Formula & System & Method & Remark & Result \\
\hline
α-Bi2Se3 & point defect As_i & DFT-HSE06 & a lower state may be missing; spin-orbit coupling matters here, and is left out; the guest may have taken a host atom's site; this method missed its lab check & transition level (+3/+1) above E_v 0.77 eV; transition level (+3/+1) below E_c 0.07 eV \\
a-In-Zn-O (cation ratio In:Zn = 2:1) & In atom (bonded to 5 O; 3.77 Å from the defect) at an O vacancy (charge 0; the missing O was bonded to 3 In; nearest metals In at 1.7 Å, In at 2.1 Å, In at 3.4 Å, In at 3.6 Å and In at 3.8 Å) & LAK on r²SCAN geometries & such values missed their lab check, which had only other elements; a learned potential made the glass; it may ionize in a larger cell & ¹¹⁵In quadrupolar coupling constant C_Q -198 MHz \\
AlN(10-10), with one NH2 on each top Al and one H on each top N & Cl atom (in Cl3Ti; bonded to Ti; accepting 2 H bonds from N; one of 2 alike) of the adsorbed product of the step N-H* + TiCl4 → N-TiCl3* + HCl, coverage 1.08 per nm² & PBEsol ΔSCF on r²SCAN+rVV10 geometries & its lab check passed, but had no case like this; the product may have lower forms & Cl 2p3/2 binding energy (referenced to the vacuum level of the adsorbate-free surface, calibrated to one measured line) 202.14 eV \\
surface reaction CHC(O)CCHO(ads) + O(ads) → CC(O)CCHO(ads) + OH(ads) on Ir(100) & - & harmonic transition-state theory on optB88-vdW//rev-vdW-DF2 & the same calculation in rev-vdW-DF2 missed its lab check on barriers; a lower minimum lies just before the saddle & log₁₀(k_1/s⁻¹), forward step, per site with θ = 1 for each adsorbed reactant, T = 200 °C 6.0; log₁₀(k_1/s⁻¹), forward step, per site with θ = 1 for each adsorbed reactant, T = 300 °C 7.2; log₁₀(k_1/s⁻¹), forward step, per site with θ = 1 for each adsorbed reactant, T = 400 °C 8.0 \\
amorphous In-Ga-Zn oxide (In:Ga:Zn = 3:1:1) & O atom (neighbours Ga at 1.85 Å (which has 4 O), In at 2.07 Å (6 O), In at 2.14 Å (6 O)), defect-free, quenched sample 5, 1 eV broadening, energy scale calibrated to ZnO's measured peak & LAK with a full core hole on r²SCAN geometries & such values missed their lab check; a learned potential made the glass & O K-edge absorption onset at a cross section of 0.25 Mb 531.96 eV; O K-edge absorption centroid position in the 528–548 eV window 538.32 eV; O K-edge NEXAFS peak position (1st of 2) 534.7 eV; E_peak (O K-edge XAS, 2nd of 2 peaks) 538.5 eV \\
non-polar orthorhombic (Pbcn) Hf0.5Zr0.5O2 with La on 3.12% of the cation sites and H on 1.56% of the anion sites & stress-free, one quasi-random Zr16Hf15LaO63H cell & DFT-PBEsol & not checked against measurements & relative energy (polar Pca2_1 phase = 0) 85.7 meV per formula unit \\
surface reaction Mo((CH3)3CN)2(N(CH3)2)2* -> Mo((CH3)3CN)2(CH3NCH2)(N(CH3)2)* + H* on CH3/Mo(110) at 5.7 CH3 per nm² & 1.75 nm² cell & rev-vdW-DF2 & this method missed its lab check on clean surfaces' barriers; getting through the layer probably has a higher barrier; it binds differently on the clean surface & ΔE_a,app (covered − clean), with gas-phase reference states 4.37 eV \\
*HfBr → *Hf + *Br on the mixed Hf/N-terminated HfN(100) surface & - & RPBE//rev-vdW-DF2 & - & transition-state energy relative to the adsorbed reactant 0.65 eV \\